bare Cu(111), band of the rock of CH3 bonded to Si (mixed with the antisymmetric Si-C stretch of CH3 bonded to Si; the 2nd highest in wavenumber of 3 such; 2 modes per cell) at the reacting site after the step SiMe3(NMe2) → SiMe3* + NMe2*, 0.9 nm² cell
functional: r²SCAN+rVV10
remark: such values missed their lab check in r2SCAN+rVV10; the product may have lower forms
min. harmonic freq. in the band: 721 cm⁻¹
upper end of the band's harmonic frequency range: 729 cm⁻¹

hydroxyl-covered monoclinic ZrO2(-111) with a bridging OH density of 4.5 × 10¹⁴ cm⁻², N atom (in C12H29N3Ta; bonded to 2 C and Ta; N-C 1.46 to 1.47 Å, N-Ta 2.02 Å) of the adsorbed product of the step O-H* + Ta(NtBu)(NEt2)3 → O-Ta(NtBu)(NEt2)2* + HNEt2, coverage 0.75 per nm²
functional: PBEsol ΔSCF on r²SCAN+rVV10 geometries
remark: not checked against measurements; the product may have lower forms
N 1s chemical shift referenced to N bonded to 2 C and Ta in gaseous tert-butylimidotris(diethylamido)tantalum: -0.49 eV

bare a-InGaZnO4, C atom (bonded to 3 H and N; one of 8 alike) of intact adsorbed Ti(NMe2)4, coverage 0.86 per nm²
functional: r²SCAN ΔSCF on r²SCAN+rVV10 geometries
remark: not checked against measurements; one small patch, and a learned potential made the glass; at best metastable, as a reacted form is lower
C 1s BE shift, ref. C bonded to 3 H and N in gaseous Ti(NMe2)4, averaged over 8 such atoms: 0.34 eV
initial-state part of the C 1s shift (relative to C bonded to 3 H and N in gaseous Ti(NMe2)4, a mean over 8 such atoms): 1.42 eV
final-state (screening) part of the C 1s shift (relative to C bonded to 3 H and N in gaseous Ti(NMe2)4, a mean over 8 such atoms): -1.08 eV

bond cleavage in ScBr3* yielding ScBr2* and Br* on the Al/Sc-terminated (111) facet of Al3Sc decorated with Sc adatoms at 10.3 nm⁻², 1.16 nm² cell
functional: harmonic transition-state theory on rev-vdW-DF2
remark: this method missed its lab check on clean surfaces' barriers; may be too fast, as any rise to the separated fragments isn't counted
log10 of the reaction probability per gas-surface collision at 300 °C: 0.0

monoclinic HfO2 [P21/c], S on O's site next to Zr on Hf's site, in its lowest form at each charge
functional: DD-r²SCAN
remark: not checked against measurements
lowest principal value of the elastic dipole tensor for q = +2, E_F = E_VBM (positive = expansive): 4.5 eV
median eigenvalue of P_ij for q = +2 and E_F = E_v (positive = lattice expansion): 11.9 eV
largest principal value of the elastic dipole tensor in charge state +2 with the Fermi level at the VBM (positive for lattice expansion): 20.1 eV

gas-phase dissociative ionization e⁻ + AlCl(NMe2)2 → AlCl(NMe2)⁺ + NMe2 + 2 e⁻
functional: CCSD(T)//ωB97X-D3(BJ)
remark: not checked against measurements
thermochemical threshold at 0 K: 11.06 eV

gaseous GaMe2(iBu), name: isobutyldimethylgallium
functional: binary-encounter-Bethe (BEB) theory on G0W0 levels//ωB97X-D3(BJ)
remark: not checked against measurements
electron kinetic energy at the ionisation cross-section peak (E_peak): 72 eV

AlAs (F-43m) with Zn on 3.12% of the Al sites (6.8×10²⁰ cm⁻³), periodic array of neutral dopants, at the undoped r2SCAN lattice, no spin-orbit coupling
functional: TASK on r²SCAN geometries
remark: the same calculation in HSE06 missed its lab check
hole optical mass from rigid-band filling of the pure host to the same carrier concentration: 0.554 mₑ
rigid-band unscreened plasma energy of the pristine host at equal hole density: 1.30 eV